| Formula | Space group | Case | Functional | Remark | Defect formation energy [eV] |
|---|---|---|---|---|---|
| Pt2Ga3 | P-3m1 | neutral Ga vacancy (6-fold site), 30-atom cell, Pt-rich | GGA-PBEsol | doubtful | 0.4 |
| WMoSe2Te2 | P3m1 | neutral interstitial lithium atom (Li_{i}), 24-atom cell, from the pure elements | GGA-PBE | doubtful: it includes the strain energy of another functional's geometry | 0.4 |
| BaMg4Si3 | P4/mmm | neutral interstitial hydrogen atom (H_{i}), 32-atom cell, from the pure elements | SevenNet-l3i5 (machine-learned potential) | - | 0.8 |
| CuPt | P4/mmm | neutral interstitial hydrogen atom (H_{i}), 24-atom cell, Pt-rich | r²SCAN+rVV10 | doubtful: it includes the strain energy of another functional's geometry | 0.2 |
| HfZr5N6 | P-6m2 | neutral Zr vacancy (site 1 of 3), 36-atom cell, from the pure elements | GGA-PBE | - | 3.9 |
| Ni2SbTe2 | P6_3/mmc | neutral interstitial hydrogen atom (H_{i}), 30-atom cell, from the pure elements | r²SCAN+rVV10 | doubtful: it includes the strain energy of another functional's geometry | 0.8 |
| HfTiS4 | Pc | neutral antisite hafnium on the titanium sublattice (HfTi), 24-atom cell, from the pure elements | r²SCAN | doubtful: it includes the strain energy of another functional's geometry | -1.2 |
| Hf4TiC5 | R-3m | neutral titanium vacancy defect (VTi), 40-atom cell, from the pure elements | PET-MAD-S 1.6 (machine-learned potential) | - | 9.5 |
| RhIrO4 | Cmmm | neutral oxygen interstitial (O_{i}), 24-atom cell, from the pure elements | MACE-MPA-0 (machine-learned potential) | - | 2.4 |
| Sc3InN4 | I4/mmm | neutral Sc vacancy (site 2 of 2), 32-atom cell, from the pure elements | GGA-PBE | doubtful: it includes the strain energy of another functional's geometry | 8.9 |
| SnGeO4 | Cmmm | neutral antisite tin on the germanium sublattice (SnGe), 24-atom cell, from the pure elements | GGA-PBEsol | - | 0.1 |
| ScGe2SbTe5 | P3m1 | neutral antisite antimony on the scandium sublattice (SbSc), 36-atom cell, from the pure elements | LDA | - | 2.9 |
| MnGa2Se4 | I-42m | neutral H interstitial, 28-atom cell, from the pure elements | GGA-PBE | - | 0.7 |
| NbWMo2S8 | P3m1 | neutral antisite tungsten on the molybdenum sublattice (WMo) (site 1 of 2), 36-atom cell, from the pure elements | rev-vdW-DF2 | doubtful: it includes the strain energy of another functional's geometry | 0.1 |
| rutile-type silicon(IV) oxide | - | neutral oxygen vacancy defect (VO), 24-atom cell, Si-rich | GGA-PBEsol | - | 2.3 |
| C54 TiSi2 | Fddd | neutral Ti vacancy, 36-atom cell, Si-rich | PET-MAD-S 1.6 (machine-learned potential) | - | 2.5 |
| tantalum monoboride | Fm-3m | neutral boron vacancy defect (VB), 32-atom cell, Ta-rich | SevenNet-0 (machine-learned potential) | - | -0.4 |
| ZrTi2C3 | P-3m1 | neutral C vacancy (next to 6 Ti), 24-atom cell, from the pure elements | GGA-PBE | - | 0.9 |
| zincblende indium monophosphide | F-43m | neutral indium vacancy defect (VIn), 32-atom cell, P-rich | PET-OMat-S (machine-learned potential) | - | 3.7 |
| WMoSe4 | Pmmn | neutral antisite selenium on the molybdenum sublattice (SeMo), 24-atom cell, from the pure elements | r²SCAN+D3(BJ) | - | 5.6 |
| TiPt3SSe7 | Pm | neutral selenium vacancy defect (VSe) (site 5 of 7), 24-atom cell, from the pure elements | PBE+D3(BJ) | - | 2.0 |
| Ge5As3 | Pm-3m | neutral antisite arsenic on the germanium sublattice (AsGe) (next to 6 Ge), 32-atom cell, Ge-rich | TPSS | doubtful: it includes the strain energy of another functional's geometry | -0.6 |
| Li3Pb | Fm-3m | neutral lithium vacancy defect (VLi) (next to 8 Li), 32-atom cell, Pb-rich | r²SCAN | - | 0.6 |
| HfZrS4 | P-3m1 | neutral zirconium vacancy defect (VZr), 24-atom cell, from the pure elements | PBE+D3(BJ) | doubtful | 9.3 |
| Ga3AlP3As | R3m | neutral antisite phosphorus on the arsenic sublattice (PAs), 32-atom cell, from the pure elements | SevenNet-l3i5 (machine-learned potential) | - | -0.2 |
| GeBiSbTe4 | R3m | neutral bismuth vacancy defect (VBi), 28-atom cell, from the pure elements | rev-vdW-DF2 | - | 1.9 |
| VTaNbC3 | P-1 | neutral C vacancy (next to 2 Nb, 1 Ta and 3 V), 24-atom cell, from the pure elements | GGA-PBEsol | - | -0.1 |
| GeSi2 | Imm2 | neutral Si vacancy (next to 2 Ge and 2 Si), 30-atom cell, Ge-rich | SevenNet-0 (machine-learned potential) | - | 1.9 |
| TiMoS2Se2 | P3m1 | neutral sulfur vacancy defect (VS) (next to 3 Ti), 24-atom cell, from the pure elements | PET-MAD-S 1.6 (machine-learned potential) | doubtful: it includes the strain energy of another functional's geometry | 2.0 |
| BiGaO3 | R3c | neutral antisite bismuth on the gallium sublattice (BiGa), 30-atom cell, from the pure elements | MACE-MPA-0 (machine-learned potential) | - | 3.3 |
| Ba2CoWO6 | Fm-3m | neutral cobalt interstitial (Co_{i}), 30-atom cell, from the pure elements | LDA | doubtful: it includes the strain energy of another functional's geometry | 4.2 |
| Mn2SSe | R-3m | neutral antisite selenium on the sulfur sublattice (SeS), 28-atom cell, from the pure elements | PET-OMat-S (machine-learned potential) | - | 0.4 |